Computed values

Q: What does LDA give for In2GaAl4P7 in Imm2 (remark: doubtful: it includes the strain energy of another functional's geometry)?
A: The heat of formation is -0.5 eV/atom.

Q: What does PBE+D3(BJ) give for SbVSe4 in P-6m2 (lattice parameters set to SbVS4 values)?
A: The nearest-neighbor distance averaged over all atoms is 2.601 Å and the Se-site bond length averaged over the 3 nearest neighbours is 2.601 Å.

Task: estimate the GGA-PBEsol result for ordered CsPbCl1.5Br1.5 in P-4m2.
Answer: conduction-band effective mass 0.25 m_e

Q: What does GGA-PBEsol give for RuRhAl2 in P4/mmm (remark: without LO-TO splitting)?
A: The ω_max(Γ) is 357 1/cm.

Task: estimate the GGA-PBE result for InZnAg6 in P4/mmm (-0.8% uniaxial strain parallel to [100]).
Answer: DOS within ~0.2 eV of EF 0.297 states/eV per atom, E_strain 0.185 meV per atom and uniaxial stress (+ tensile, − compressive) -0.343 GPa

Q: What does r²SCAN give for Ni3CoSi4 in R3 ((0001) plane strained biaxially by +1%)?
A: The DOS within ~0.2 eV of EF is 0.264 states/eV per atom.

Q: What does PBE+U give for NiMn3Ge2O8 in Imma?
A: The heat of formation is -2.0 eV/atom.

Q: What does LDA give for RhNb in P4/mmm?
A: The bulk resistivity × MFP, basal plane is 5.664 10⁻¹⁶ Ω m² and the ρλ along the c-axis is 5.521 10⁻¹⁶ Ω m².